Calculated properties

1. Al diffusion along the coincidence interface of Ru(0001) with O-terminated α-quartz SiO2(0001), matched at 13:4 surface cells, rotated by 13.9°, SiO2 strained by -0.9% and -0.9%: r2SCAN meta-GGA (remark: this method missed its lab check; an idealized interface) solute segregation energy from the preferred site in bulk ruthenium (negative for binding) -3.18 eV
2. H diffusion along the coincidence interface of Ru(0001) with β-Si3N4(0001), matched at 25:3 surface cells, rotated by 30°, Si3N4 strained by 2.6% and 2.6%: RPBE (remark: the same calculation in r2SCAN missed its lab check; an idealized interface) solute segregation energy from the preferred site in bulk ruthenium (negative for binding) -0.63 eV
3. aluminum at a Σ7 (0001) twist boundary in hexagonal close-packed ruthenium, 0.75 solute atoms per nm²: RPBE (remark: the same calculation in r2SCAN missed its lab check) segregation energy at the most stable site, relative to the most stable site in bulk Ru (negative = bound) -0.52 eV
4. B diffusion along the coincident-site Ru(0001)/TiN(111) heterointerface (Ti-terminated TiN), matched at 16:13 surface cells, rotated by 13.9°, TiN strained by 0.3% and 0.3%: r2SCAN meta-GGA (remark: this method missed its lab check; an idealized interface) solute segregation energy from the preferred site in bulk ruthenium (negative for binding) -1.11 eV
5. Al diffusion along the coincidence interface of Ru(0001) with Ta-terminated WC-type TaN(0001), matched at 16:13 surface cells, rotated by 13.9°, TaN strained by 2.2% and 2.2%: DFT (PBEsol) (remark: the same calculation in r2SCAN missed its lab check; an idealized interface) solute segregation energy from the preferred site in bulk ruthenium (negative for binding) -0.31 eV